r2SCAN+rVV10 run on GaTeI [Pnma] finished: magnetic moment = 0.00 μB per atom
r2SCAN+U run on VSi2O6 [C2] (remark: the magnetic order is undecided) finished: magnetic moment = 0.11 μB per atom
r2SCAN+rVV10 run on Cu3Sc5In2S10 [P2/m] finished: magnetic moment = 0.00 μB per atom
HSE06 run on GaInO3 II finished: magnetic moment = 0.00 μB per atom
r2SCAN run on GaInCs2F6 [R-3m] finished: magnetic moment = 0.00 μB per atom
r2SCANh run on PdSr2Se [R-3m] finished: magnetic moment = 0.00 μB per atom
PBEsol run on Nb31C32 [Pm-3m] finished: magnetic moment = 0.00 μB per atom
r2SCAN run on Hf2Lu3N5 [I4/mmm] finished: magnetic moment = 0.00 μB per atom